* TiIr$_{2}$Au in P4/mmm, no. 123: GGA-PBEsol DOS within ~0.2 eV of E$_{F}$ 0.659 states/eV per atom, Fermi-surface average of v$_{F}$ 3.699 10⁵ m/s, Voigt–Reuss–Hill shear modulus 139.6 GPa, Hill-averaged Young's modulus 358.4 GPa, elastic stiffness c11 414.0 GPa, elastic stiffness c12 196.6 GPa
* ZrGaTl$_{2}$ in I4/mmm, no. 139: r²SCAN DOS within ~0.2 eV of E$_{F}$ 0.301 states/eV per atom, Fermi-surface average of v$_{F}$ 7.706 10⁵ m/s
* LaCu$_{2}$Zn$_{2}$ in I4/mmm, no. 139, +1% isotropic strain within the (110) plane: DFT-LDA DOS within ~0.2 eV of E$_{F}$ 0.662 states/eV per atom
* V (vanadium) in Im$\bar{3}$m, no. 229, b.c.c. input cell: r²SCAN DOS within ~0.2 eV of E$_{F}$ 1.699 states/eV per atom, Fermi-surface average of v$_{F}$ 4.101 10⁵ m/s
* Ge$_{2}$MnSe$_{4}$ in R$\bar{3}$m, no. 166: r2SCAN+rVV10 DOS within ~0.2 eV of E$_{F}$ 0.381 states/eV per atom, largest single-site spin moment (m$_{max}$) 3.920 μ_B
* Ni$_{2}$STe in P$\bar{4}$m2, no. 115: r²SCAN DOS within ~0.2 eV of E$_{F}$ 0.842 states/eV per atom, Fermi-surface average of v$_{F}$ 3.439 10⁵ m/s
* CoCu$_{5}$ in Cmmm, no. 65: r²SCAN DOS within ~0.2 eV of E$_{F}$ 0.337 states/eV per atom, spin polarization around the Fermi energy -18.55 %, largest single-site spin moment (m$_{max}$) 1.840 μ_B
* CaCu$_{2}$P$_{4}$ in I4/mmm, no. 139: vdW-DF3-opt1 DOS within ~0.2 eV of E$_{F}$ 0.338 states/eV per atom
* cubic Laves phase TiCr$_{2}$, +1% [111] uniaxial strain: HSE DOS within ~0.2 eV of E$_{F}$ 0.331 states/eV per atom, E(ε) − E(0) 1.011 meV atom⁻¹, longitudinal stress in uniaxial tension (+) or compression (−) 2.567 GPa
* Ta$_{2}$TiN$_{3}$ in Amm2, no. 38: OFR2 DOS within ~0.2 eV of E$_{F}$ 0.509 states/eV per atom
* Au (gold) in R$\bar{3}$m, no. 166: r2SCAN+SOC DOS within ~0.2 eV of E$_{F}$ 0.294 states/eV per atom, Fermi-surface average of v$_{F}$ 12.88 10⁵ m/s
* MoMn$_{2}$Si in Fm$\bar{3}$m, no. 225: DFT-LDA DOS within ~0.2 eV of E$_{F}$ 0.605 states/eV per atom, Fermi-surface average of v$_{F}$ 2.190 10⁵ m/s, Voigt–Reuss–Hill shear modulus 130.2 GPa, Hill-averaged Young's modulus 341.4 GPa, elastic stiffness c11 479.0 GPa, elastic stiffness c12 212.6 GPa
* Y2VAu3 in R-3m: HSE DOS within ~0.2 eV of E$_{F}$ 0.452 states/eV per atom, spin polarization around the Fermi energy -35.19 %, largest single-site spin moment (m$_{max}$) 2.983 μ_B
* MgTaIr$_{2}$ in P4/mmm, no. 123: DFT-LDA DOS within ~0.2 eV of E$_{F}$ 0.581 states/eV per atom, Fermi-surface average of v$_{F}$ 5.646 10⁵ m/s
* Cu$_{2}$In in C2/c, no. 15: DFT-LDA DOS within ~0.2 eV of E$_{F}$ 0.280 states/eV per atom
* TiWVC3 in P3m1, +0.5% biaxial strain in the (10-10) plane: OFR2 DOS within ~0.2 eV of E$_{F}$ 0.491 states/eV per atom
* Lu$_{3}$N$_{2}$ in R$\bar{3}$m, no. 166: HISS DOS within ~0.2 eV of E$_{F}$ 0.475 states/eV per atom
* NbSi$_{4}$GeC$_{4}$ in Cm, no. 8: GGA-PBEsol DOS within ~0.2 eV of E$_{F}$ 0.282 states/eV per atom, Voigt–Reuss–Hill shear modulus 84.68 GPa, Hill-averaged Young's modulus 218.6 GPa, ν$_{VRH}$ 0.291, longitudinal wave velocity of the polycrystalline aggregate 8.156 km s⁻¹, transverse sound velocity v$_{t}$ of the polycrystalline aggregate 4.431 km s⁻¹
* CaMg$_{2}$Ag$_{3}$ in P4/mmm, no. 123: HSE12 DOS within ~0.2 eV of E$_{F}$ 0.299 states/eV per atom, Voigt–Reuss–Hill shear modulus 21.56 GPa, Hill-averaged Young's modulus 56.72 GPa, elastic stiffness c11 64.31 GPa, elastic stiffness c12 42.09 GPa, elastic stiffness c13 44.66 GPa
* HfZr$_{2}$Pd in P4/mmm, no. 123: GGA-PBEsol DOS within ~0.2 eV of E$_{F}$ 0.839 states/eV per atom, Voigt–Reuss–Hill shear modulus 50.21 GPa, Hill-averaged Young's modulus 133.1 GPa, elastic stiffness c11 202.7 GPa, elastic stiffness c12 79.05 GPa, elastic stiffness c13 111.3 GPa
* Mo$_{4}$C in I4$_{1}$/amd, no. 141: HSE DOS within ~0.2 eV of E$_{F}$ 0.551 states/eV per atom
* PdAg3N in Pm-3m: HSE12s+SOC DOS within ~0.2 eV of E$_{F}$ 0.045 states/eV per atom
* SnCGeSi5 in Pmm2, +4.5% shear strain between [001] and [010]: HSE DOS within ~0.2 eV of E$_{F}$ 0.050 states/eV per atom, E(ε) − E(0) 9.171 meV atom⁻¹, stress in shear 3.425 GPa
* TaGeSi in C2/c, no. 15: GGA-PBEsol DOS within ~0.2 eV of E$_{F}$ 0.359 states/eV per atom, isotropically averaged Drude plasma energy 4.303 eV, ρ × λ (directional average) 15.78 10⁻¹⁶ Ω m²